* Rb2Sn2H5Br (space group P4/mmm), at 2 GPa: DFT-PBE lattice parameter a 4.473 Å, c-axis lattice parameter 10.24 Å, density 3.999 g/cm^3, average nearest-neighbor distance ⟨dNN⟩ 2.427 Å, shortest bond length from Sn to its first coordination sphere 2.029 Å, maximum distance from Sn to its first-shell neighbors 2.237 Å
* Mo₃RuNi₂Si₃ (space group No. 156): DFT-PBE lattice parameter a 3.955 Å, c-axis lattice parameter 10.10 Å, density 7.165 g/cm^3, average nearest-neighbor distance ⟨dNN⟩ 2.403 Å
* MgCo₂Zn₇O₁₀ (space group No. 156): PBE+U lattice parameter a 3.289 Å, c-axis lattice parameter 26.40 Å
* MgSnO2 (space group P4mm): PBE+D3(BJ) lattice parameter a 3.854 Å, c-axis lattice parameter 4.590 Å, density 4.262 g/cm^3, average nearest-neighbor distance ⟨dNN⟩ 2.054 Å
* Ni₃Cu₃Sn₂ (space group No. 6): DFT-PBE lattice parameter a 4.678 Å, lattice constant b 4.317 Å, c-axis lattice parameter 5.418 Å, density 9.169 g/cm^3, average nearest-neighbor distance ⟨dNN⟩ 2.602 Å, β angle of the conventional unit cell 90.06 °
* SnSiO₄ (space group No. 3): DFT-PBEsol lattice parameter a 5.744 Å, lattice constant b 5.271 Å, c-axis lattice parameter 8.400 Å, density 4.171 g/cm^3, average nearest-neighbor distance ⟨dNN⟩ 1.721 Å, β angle of the conventional unit cell 98.09 °
* Cs₂Li₃CoO₄ (space group No. 72): PBE+U lattice parameter a 5.100 Å, lattice constant b 10.16 Å, c-axis lattice parameter 11.82 Å
* Ca₃H₂I₄ (space group No. 139), at a pressure of 1.5 GPa: DFT-r2SCAN lattice parameter a 8.793 Å, c-axis lattice parameter 8.366 Å, density 3.234 g/cm^3, average nearest-neighbor distance ⟨dNN⟩ 2.619 Å, shortest bond length from I to its first coordination sphere 3.040 Å, maximum distance from I to its first-shell neighbors 3.109 Å
* Ni₂InCrO₅ (space group No. 63): PBE+U lattice parameter a 3.521 Å, lattice constant b 5.757 Å, c-axis lattice parameter 22.10 Å
* Ga₆TeS₂Se₃ (space group No. 150), (0001) in-plane biaxial strain of -3.6%: PBE+D3(BJ) lattice parameter a 6.289 Å, c-axis lattice parameter 16.39 Å, density 5.012 g/cm^3, average nearest-neighbor distance ⟨dNN⟩ 2.414 Å, shortest bond length from Ga to its first coordination sphere 2.339 Å, maximum distance from Ga to its first-shell neighbors 2.619 Å
* SiGe (space group No. 8), -0.8% axial strain in the [010] direction: DFT-PBE lattice parameter a 13.18 Å, lattice constant b 3.934 Å, c-axis lattice parameter 9.726 Å, density 3.807 g/cm^3, average nearest-neighbor distance ⟨dNN⟩ 2.403 Å, shortest bond length from Ge to its first coordination sphere 2.422 Å
* Rb₂Cu₃VF₁₀ (space group No. 12): PBE+U lattice parameter a 10.76 Å, lattice constant b 7.522 Å, c-axis lattice parameter 7.261 Å, β angle of the conventional unit cell 121.6 °